| Crystal | Symmetry | Case | Method | Result |
|---|---|---|---|---|
| K2NiF4-type Rb2ZnF4 | I4/mmm | point defect Ba_Rb | r2SCAN, against HSE06's band edges | dopant donor level below the CBM 0.91 eV; distance of the deepest charge transition level from the closer band edge 0.91 eV |
| Na2Al2Si3O10 | P-1 | point defect F_O | r2SCAN, against HSE06's band edges | dopant donor level below the CBM 0.57 eV; acceptor level above the VBM 6.22 eV; distance of the deepest charge transition level from the closer band edge 0.57 eV |
| Li2ZnF4 | P4_122 | point defect Mg_Li | r2SCAN, against HSE06's band edges | dopant donor level below the CBM 1.82 eV; distance of the deepest charge transition level from the closer band edge 1.82 eV |